Simulation summary

Formula & Case & Theory & Remark & Result \\
\hline
monoclinic hafnia & lithium interstitial defect next to an yttrium atom occupying a hafnium lattice site, charge -1, spin 1/2, about C1 symmetry, nucleus: Hf with 7 O at 2.05 to 2.23 Å, 3.31 Å from the atom with the most spin & PBEsol on HSE06 geometries & hardly checked against measurements for such a metal; this charge is never the stable one; the orbital term is left out, and may be large; the isotropic part lacks core polarization & isotropic hyperfine coupling constant of ¹⁷⁷Hf 17.0 MHz; ¹⁷⁷Hf dipolar HFC A$_{dip}$ (A∥ = A$_{iso}$ + 2A_dip) -1.08 MHz \\
amorphous In-Ga-O with In:Ga = 1:5 & O atom (bonded to 3 Ga at 1.81 to 1.88 Å), non-defective cell, melt-quench realization 8 & r2SCAN with semicore states & such values missed their lab check; a learned potential made the glass & ¹⁷O quadrupole coupling C_Q (eQV_zz/h) 5.95 MHz \\
oxygen vacancy near the a-ZrO$_2$/a-Al$_2$O$_3$ interface & a-Al$_2$O$_3$ side, 0.0 Å from interface 1, local coordination 2 Al + 1 Zr, Fermi level at the valence band maximum of a-ZrO$_2$, O$_2$ molecule reference & HSE & one site in one model; a lower structure may be missing; not checked against measurements & ΔE$_f$, charge state +2 -3.29 eV \\
amorphous indium gallium zinc oxide with an atomic ratio of In:Ga:Zn = 3:2:1 & In atom (bonded to 5 O; 3.59 Å from the defect) at interstitial H (charge +1; as a hydroxyl; nearest metals Zn at 2.3 Å, In at 2.4 Å, In at 2.6 Å, In at 2.7 Å and In at 3.5 Å) & LAK on r2SCAN geometries & such values missed their lab check, which had only other elements; a learned potential made the glass & ¹¹⁵In quadrupole coupling C_Q (eQV_zz/h) 154 MHz \\
amorphous Ga-Zn-O with Ga:Zn = 1:1 & Ga atom (bonded to 4 O; 3.98 Å from the defect) at an O vacancy holding two H (charge +2; as one H on metal and a hydroxyl; the missing O was bonded to 2 Ga and 1 Zn; nearest metals Ga at 1.7 Å, Ga at 1.9 Å, Zn at 2.3 Å, Zn at 2.7 Å and Ga at 3.4 Å) & r²SCAN & such values missed their lab check; a learned potential made the glass & ⁷¹Ga C_Q -9.6 MHz; electric-field-gradient (EFG) asymmetry η 0.69 \\
h-BN (monolayer, free-standing), defect: Hf_B & - & HSE & such values missed their lab check & (+1/0) defect level above the top of the valence band 1.92 eV; (+1/0) charge transition level relative to the vacuum level -4.65 eV \\
Ta$_3$N$_5$ in non-crystalline form & one Ar atom, at one cell's bottleneck, in a ring of 5 Ta and 5 N atoms, centred 1.78 Å from the nearest atom of the undisturbed glass, closest contact Ar to N 2.44 Å, at the transition state & r2SCAN+rVV10 & a learned potential made the glass; bonds of the glass change; a lower path may be missing & atoms-in-molecules (AIM) charge on argon -0.06 e; Δr$_{max}$ of the host atoms 1.58 Å; glass deformation energy E$_{def}$ 3.05 eV; residual deformation energy of the host after guest removal 0.22 eV \\
polar orthorhombic (Pca21) ZrO2 with Ce on 12.5% of the cation sites & clamped to the polar phase's (001) plane at 0% biaxial strain, in its own lowest orientation, one quasi-random Zr28Ce4O64 cell & r²SCAN & not checked against measurements & energy referenced to the polar Pca21 film 0.0 meV per formula unit \\
substitutional Ga on an Hf site near the amorphous HfO$_2$/amorphous InGa$_3$Zn$_2$O$_8$ interface & z = 0.8 Å into a-HfO$_2$ (z = 0 at interface 2), bonding neighbors: 6 O & HSE & one site in one model; a metastable level; this method missed its lab check & 0/-1 trap level above the valence band edge of amorphous InGa$_3$Zn$_2$O$_8$ 0.75 eV; depth of the (0/-1) defect level below the conduction band edge of amorphous InGa$_3$Zn$_2$O$_8$ 2.11 eV; 0/-1 trap level above the valence band edge of amorphous HfO$_2$ 0.68 eV; depth of the (0/-1) defect level below the conduction band edge of amorphous HfO$_2$ 4.87 eV \\
alpha-aluminum oxide & oxygen vacancy next to a lanthanum atom occupying an aluminum lattice site, μ$_{tot}$(q = +2) = 0 μB, μ$_{tot}$(q = +1) = 1 μB, q = +1 in a metastable atomic configuration & DD-r2SCAN & such values missed their lab check & full width at half maximum of the emission band at 0 K for electron capture at charge +2 0.73 eV; full width at half maximum of the emission band at 0 K for hole capture at charge +1 0.75 eV \\
bare anatase TiO2(101) & Co atom (bonded to 7 C) of intact adsorbed CoCp(CO)2, coverage 0.86 per nm² & PBEsol ΔSCF on r2SCAN+rVV10 geometries & not checked against measurements; less sure for a transition metal in a compound & ΔBE Co 2p3/2 (ref. Co bonded to 7 C in gaseous CpCo(CO)2) -0.23 eV \\
amorphous indium gallium zinc oxide with an atomic ratio of In:Ga:Zn = 2:3:1 & In atom (neighbours O at 2.11, 2.12, 2.12, 2.14, 2.25 and 2.29 Å; nearest metal Zn at 2.79 Å), non-defective cell, melt-quench realization 3 & LAK ΔSCF on r2SCAN geometries & not checked against measurements; a learned potential made the glass & In 3d core-level shift (CLS) from the mean In binding energy in the pristine film -0.16 eV \\